* amorphous In-Ga-Zn oxide (In:Ga:Zn = 2:1:1), O atom (bonded to 2 In and 1 Zn; 2.55 Å from the defect) at an O vacancy (charge 0; the missing O was bonded to 3 In and 1 Zn; nearest metals Zn at 1.7 Å, In at 2.1 Å, In at 2.1 Å, In at 2.6 Å and In at 3.5 Å): DFT-r2SCAN (remark: not checked against measurements; a learned potential made the glass; with the core hole its sign may differ) O 1s binding energy shift in the initial-state approximation, relative to the O mean in the pristine film -0.04 eV, initial-state oxygen 1s core-electron binding energy minus that of the same atom without the defect -0.03 eV
* amorphous SiO2 with 4.1 OH per nm², reaction MoF6 → MoF5* + F* at a full inhibitor layer of (dimethylamino)trimethylsilane (bound by SiMe3(NMe2) + H* → SiC3H9* + C2H7N; 2.8 per nm²), 1.45 nm² cell, gas at 10 Pa: transition-state theory on optB88-vdW//r²SCAN+rVV10 (remark: not checked against measurements; from a constrained structure, not a true saddle; includes a rearrangement of the surface; one patch of a glass that a learned potential made; the slab has a lower form; with estimated vibrations) lg(k/s⁻¹) for the reaction starting from the adsorbed state, 400 °C 3.9
* cleavage of chlorine from surface-bound SiCl2CH3, with SiClCH3 and Cl both staying adsorbed, on tetragonal WSi2(112) terminated by silicon: RPBE//rev-vdW-DF2 (remark: no saddle, as the path falls straight to the products) barrier along the proposed path, relative to the adsorbed reactant 0.58 eV
* amorphous InGaZnO4 (cooled at 3 K/ps), O atom (bonded to 1 In, 2 Ga and 1 Zn; to 1 In and 2 Ga without the defect; 2.80 Å from the defect) at an O vacancy holding one H (charge +1; as H on metal; the missing O was bonded to 2 Ga and 2 Zn; nearest metals Zn at 1.6 Å, Zn at 2.2 Å, Ga at 2.3 Å, Ga at 2.6 Å and Ga at 3.5 Å): LAK on r²SCAN geometries (remark: such values missed their lab check; a learned potential made the glass) C_Q (e²qQ/h) of ¹⁷O 4.90 MHz
* cyclic CH2CH2CH2CH2CH2CH2 adsorbed on the Ir(211) surface: r²SCAN+rVV10//rev-vdW-DF2 (remark: the same calculation in rev-vdW-DF2 missed its lab check) E_ad (negative = bound) -1.05 eV, formation energy w.r.t. CH4(g) + H2(g) 3.30 eV
* free-standing (111) slab of monoclinic (P21/c) HfO2 with 2 cation layers, each surface carrying 4 added H2O per 49 Å²: one-shot HSE06 on r²SCAN+rVV10 orbitals and geometries (remark: not checked against measurements; sensitive to the arrangement of H; the k-mesh can miss a band edge) EA (bulk band edge, mean of both faces) 1.38 eV
* diamond cubic Si, Pt-Na pair (Pt(Si)–Na(i)), N↑ − N↓ equivalent to 1 μB at q = 0 and 0 μB at q = -1: DFT-HSE06 (remark: the spin is unsure) trap level E_t − E_v (-/0) 0.88 eV, trap depth E_c − E_t (-/0) 0.26 eV
* RuAl (No. 221), random distribution of interstitial hydrogen, defect-to-lattice-site ratio 6.1:100: LDA on PBEsol geometries N(E_F) 0.71 states/(eV atom)
* freestanding (011)-oriented Hf0.5Zr0.5O2 thin film 8 cation layers thick, cut from the ferroelectric orthorhombic Pca2_1 phase, polar c axis, alternating Hf/Zr planes, (1×2) surface cell, 1 O²⁻ added to the positive face and as many removed from the negative face per 75 Å²: r²SCAN+rVV10 (remark: the same calculation in HSE06 missed its lab check; the k-mesh can miss a band edge) bulk-based ionization potential (IP) of the positive polar face 6.37 eV, ionization energy from the bulk VBM at the negative polar surface 6.54 eV
* gaseous MoH(SiH3O)F4: ωB97X-D3(BJ) dipole moment μ 1.31 D
* InAl7N8 (No. 8), Ir substitutional on Al (Ir(Al)), ordered alloy, Wyckoff 4b, NN: 4 N, d_avg = 1.90 Å, Δμ_i = 0 vs. pure elements: r²SCAN with HSE06 band edges (remark: not checked against measurements) formation energy for E_F in the middle of the band gap 7.42 eV, most stable charge state with the Fermi level at midgap 0.00 e
* bixbyite In2O3, interstitial Fe (Fe(i)), net charge: +3, number of unpaired electrons: 5: DFT-r2SCAN on-site force constant of Fe along the softest direction 12.9 eV/Å², intermediate principal on-site spring constant k_mid of iron 12.9 eV/Å², on-site spring constant k_max of iron in the direction of greatest stiffness 14.4 eV/Å²
* 4H-SiC, vacancy-F pair (V(Si)–F(i)), 4H polytype, charge 0, spin 3/2, on the hexagonal site of Si, about Cs symmetry, nucleus: C with 3 Si at 1.83 to 1.84 Å, with the most spin, mean of 3 alike: DD-PBE0 on HSE06 geometries (remark: a state with opposed spins is lower; not HSE06's ground state) isotropic ¹³C hyperfine coupling constant 32.2 MHz, axial component b of the carbon-13 hyperfine tensor (A∥ = a + 2b) 21.9 MHz, integrated spin magnetization in the atom's Voronoi volume 0.723 electrons
* a-Al2O3 with an OH site density of 7.2 sites/nm², reaction [C3H7O]* + MoCl5 → Cl* + [C3H7O]MoCl4 at a full inhibitor layer of isopropanol (bound by iPrOH + OH* → C3H7O* + H2O; 3.6 per nm²), less one molecule per cell,, in-plane cell area 1.11 nm²: r²SCAN+rVV10 (remark: an unconfirmed saddle; one patch of a glass that a learned potential made; the slab has a lower form) d_TS(Mo–O), reacting atoms 1.95 Å, d_TS(Cl–Al), reacting atoms 2.56 Å, d_TS(Mo–Cl), reacting atoms 2.48 Å, d_TS(O–Al), reacting atoms 2.31 Å
* clean molybdenum (110) surface, reaction Hthd → C11H19O2* + H* (by C-H scission; Hthd = 2,2,6,6-tetramethyl-3,5-heptanedione (enol)), in-plane cell area 1.54 nm²: rev-vdW-DF2//r²SCAN+rVV10 (remark: r2SCAN+rVV10 missed its lab check on barriers) ΔE‡ (from the adsorbed state) 0.68 eV, E_TS − E(separated reactants) -2.01 eV
* polar orthorhombic HfO2 (space group 29) with a cation-site Te fraction of 6.25%, relaxed lattice parameters and positions (zero stress), one Hf30Te2O64 SQS, no configurational averaging: r²SCAN+rVV10 average Bader charge of Te 2.48 e, average Bader charge of Hf 2.73 e, average Bader charge of O -1.36 e
* W(CH) on W(110): rev-vdW-DF2 shortest W(adsorbate)–W(surface) bond length 2.48 Å, smallest bond length between C of the adsorbate and W of the surface 2.19 Å, d(W–C) in the adsorbate 2.17 Å, d(C–H) in the adsorbate 1.11 Å
* gaseous GeCl3(acac), name: (acetylacetonato)trichlorogermane: ωB97M-V without VV10//ωB97X-D3(BJ) μ 7.21 D
* Rh(O)H⁺ formation from gas-phase Rh(O)H2 (e⁻ + Rh(O)H2 → Rh(O)H⁺ + H + 2e⁻): PBE0-D3(BJ)//ωB97X-D3(BJ) (remark: not checked against measurements) reaction threshold energy from thermochemistry at 0 K 11.46 eV
* HF-induced Si-Br cleavage in SiH2(SiH3)-Br (halogen-etched Si cluster model, aqueous), 3 extra explicit H2O, [etchant] = 1 M, associative pathway: ωB97M-V/SMD//B3LYP-D4 (remark: this method missed its lab check; in ωB97M-V/SMD it lies below a neighboring minimum, so is no barrier from that side) G(TS1) − ΣG(isolated reactants) at 25 °C (Si–F bond formation and 2 H transfers) 26.9 kJ mol⁻¹
* NiSi (No. 62), freestanding 0.83 nm (010) film, 5 ML thick: PBEsol on rescaled r²SCAN geometries (remark: not checked against measurements) formation energy per atom relative to the parent bulk crystal at 0 K 0.380 eV atom⁻¹, excess energy per unit nominal surface area at 0 K 2.15 J/m²
* rutile SnO2 (101)[010] symmetric tilt grain boundary: DFT-r2SCAN (remark: from thin grains and few k-points, so it can be tenths of an eV off) highest filled level measured from the bulk valence band maximum -0.07 eV, energy of the lowest empty state relative to the bulk conduction-band edge -0.03 eV
* Ta-site Na in amorphous Ta2N, site average: RPBE on r²SCAN geometries (remark: not checked against measurements; a learned potential made the glass; only 1 site gave a value; sites were chosen for an easy hop of the host's atom) binding energy of the solute–V_Ta pair at neighbouring sites (positive = bound) 1.74 eV
* anatase TiO2 with 1 Sn for Ti in 8 formula units, (101) film at +2% biaxial strain, space group Cm, the ideal anatase cell's axes, single domain at 0 K and fixed strain: DFT (LDA) (remark: the same calculation in r2SCAN+rVV10 missed its lab check) relative permittivity normal to the film between −1 and +1 MV/cm 38.0, field-induced polarization perpendicular to the film at 1 MV/cm, for the stiffer field polarity 3.26 μC cm⁻², dielectric energy storage density under 1 MV/cm perpendicular to the film for the stiffer field sign 1.62 J/cm³
* aqueous half-reaction [MoO2Cl(OH)(H2O)2] + e⁻ ⇌ [MoOCl(OH)3(H2O)]⁻: PBE0-D3(BJ)/SMD//B3LYP-D4 with no outer waters and a literature proton hydration energy (remark: the same calculation in ωB97M-V/SMD missed its lab check; the method's mean absolute error on like measurements is 0.38 V) E°_red (vs. SHE) 0.05 V
* polar orthorhombic (Pca21) ZrO2 with Sr on 3.12% of the cation sites and compensating vacancies on 1.56% of the O sites, (001) film at +2% biaxial strain, one quasi-random Zr31SrO63 cell: DFT (LDA) (remark: not checked against measurements) cell parameter a 5.327 Å, b-axis length 5.122 Å, c 4.987 Å
* SiH4 adsorbed on Si-terminated tetragonal MoSi2(112) precovered with 4.0 N(CH3)2 per nm², slab cell with a surface area of 1.24 nm²: rev-vdW-DF2 net adsorbate charge (Bader partitioning of the electron density) 0.00 e, change in surface work function after adsorption 0.03 eV, highest harmonic wavenumber of the adsorbate 2177 cm⁻¹
* gas-phase dissociative electron attachment e⁻ + SiMeI → SiMe⁻ + I: ωB97M-V//ωB97X-D3(BJ) (remark: not checked against measurements) reaction threshold energy from thermochemistry at 0 K 2.36 eV
* HfI4 on clean CoSi2(111) with a Si-Co-Si trilayer termination, intact molecule, surface coverage 0.91 nm^-2: rev-vdW-DF2 (remark: at best metastable, as a reacted form is lower in r2SCAN+rVV10) shortest Hf_ads–Co_surf bond distance 2.55 Å
* tetragonal (P42/nmc) HfO2 with Si on 6.25% of the cation sites and Ce on 6.25% of the cation sites, stress-free, one quasi-random Hf28Si2Ce2O64 cell: DFT-HSE06 (remark: the same calculation in r2SCAN+rVV10 missed its lab check; the tetragonal cell is distorted, and is tetragonal only on average; the cell is held, and may deform if free; linear only in small fields) direction-averaged clamped-strain static permittivity 36.2, lowest principal static κ at fixed strain 19.0, intermediate principal static dielectric constant at constant strain 42.3, largest principal static dielectric constant at fixed strain 47.2
* Hf adatom on a free-standing 1H-TaS2 monolayer containing a single top-layer S vacancy: rev-vdW-DF2 (remark: the same calculation in r2SCAN+rVV10 missed its lab check) E_bind at the most favourable binding site, free-atom reference, positive when bound 6.58 eV, transition-state energy for penetration relative to the free atom -4.29 eV, lowest-energy-site energy with respect to bulk hafnium -0.10 eV, saddle-point energy for Hf permeation through the sheet, relative to bulk Hf 2.19 eV, ΔE_min (ref. adatom on pristine sheet) 0.57 eV, relative energy of the pass-through transition state (zero: adatom on pristine sheet) 2.86 eV
* AsH3 adsorbed on hydroxylated wurtzite ZnO(10-10), with 3.0 terminal OH, 3.0 bridging OH and 3.0 H2O per nm², intact molecule, surface coverage 0.75 nm^-2: HSE06-D3//r²SCAN+rVV10 (remark: not checked against measurements) energy of adsorption, negative when adsorption is favorable -0.39 eV